With r2SCAN, we obtain for Co1 Li2 O8 W2 [P-1] an upper limit of the electrochemical stability window vs. Li of 3.15 V, a reduction limit V_red (vs. Li) of 2.48 V, a specific capacity for lithium removal in the first oxidation step of 31 mAh/g and a first-step Li uptake capacity of 94 mAh/g.
Calculations on LiNiVO4 (lithium nickel vanadate) [Imma] with r2SCAN+U yield an upper limit of the electrochemical stability window vs. Li of 4.01 V, a reduction limit V_red (vs. Li) of 2.57 V, a specific capacity for lithium removal in the first oxidation step of 148 mAh/g and a first-step Li uptake capacity of 106 mAh/g.
Calculations on Li1 O5 V2 [Pmn2_1] with r2SCAN+U (remark: the crystal is unstable) yield an upper limit of the electrochemical stability window vs. Li of 3.21 V and a reduction limit V_red (vs. Li) of 3.27 V.